Computed values

## Ni4OF6 (space group P63mc)
PBE+U results
cell volume per atom: 10.7 Å^3/atom

## Sn<sub>2</sub>ZnO<sub>3</sub> (space group C2/m, #12), biaxially strained by +3% in the (001) plane
r²SCAN results
mean biaxial stress (tension positive): 3.890 GPa

## Zn2SeTe (space group P-4m2)
Stillinger-Weber (force field) results
cell volume per atom: 25.6 Å^3/atom

## CaCO<sub>3</sub> (space group Pnma, #62), biaxially strained by -1.6% in the (001) plane
AM05 results
calculated smallest direct gap: 4.674 eV

## CdCuS<sub>2</sub> (space group P3m1, #156)
PBEsol results
cell volume per atom: 20.5 Å^3/atom

## ScBi<sub>2</sub>AlO<sub>6</sub> (space group R3, #146)
PBE results
calculated smallest direct gap: 3.067 eV

## TaMo<sub>2</sub>CrN<sub>4</sub> (space group P3m1, #156), P = 9 GPa
PBE results
remark: doubtful
calculated band gap: 0.00 eV

## GeS, 2D slab, uniaxial ε = +0.75% along the shortest lattice translation
revPBE+SOC results
calculated smallest direct gap: 1.941 eV

## CrMnO<sub>4</sub> (space group Cmcm, #63)
r²SCAN results
maximum atom-resolved spin moment: 4.410 μ_B

## ε-Ni<sub>3</sub>N
AM05 results
N(E) within ~0.2 eV of E<sub>F</sub>: 0.598 states/eV per atom

## CoNi (space group R-3m, #166)
r²SCAN results
N(E) within ~0.2 eV of E<sub>F</sub>: 1.009 states/eV per atom
mean Fermi speed: 3.776 10⁵ m/s
spin polarisation of the electronic states near the Fermi level: -73.69 %
maximum atom-resolved spin moment: 1.862 μ_B
observed: CoNi (Fm-3m): ordered moment 1.8 μB (for Co, neutron diffraction)

## AgCuCl<sub>2</sub> (space group P3m1, #156), P = 2 GPa
GFN1-xTB (tight binding) results
remark: without LO-TO splitting
highest phonon wavenumber at q = 0 (without LO–TO splitting): 278 1/cm